Calculations on Li2TeSeO6F2 (space group Cm, monoclinic) with rVV10 yield an atomic volume of 14.2 Å³ per atom.

With r²SCAN, we obtain for CaScLi2Ga2 (space group P-3m1, trigonal) (+3% biaxial strain in the (0001) plane) an atomic volume of 21.7 Å³ per atom.

With GGA-PBEsol, we obtain for Cu2TiS3 (space group C2/m, monoclinic) an atomic volume of 16.4 Å³ per atom.

Calculations on Ag2AuTlTiTe4 (space group P-42m, tetragonal) with GGA-PBEsol yield an atomic volume of 31.8 Å³ per atom.

With MACE-MPA-0 (machine-learned potential), we obtain for YAlP2 (space group P3m1, trigonal) an atomic volume of 25.4 Å³ per atom.

Calculations on Hf5In (space group P4/mmm, tetragonal) with GGA-PBEsol yield an atomic volume of 21.4 Å³ per atom.

Calculations on Cd2Zn2SeTe3 (space group R3m, rhombohedral) with GGA-PBEsol yield an atomic volume of 29.5 Å³ per atom.

Calculations on YZn2Ge (space group P4/mmm, tetragonal) (+0.8% biaxial strain in the (001) plane) with PET-OMAD-S (machine-learned potential) yield an atomic volume of 18.3 Å³ per atom.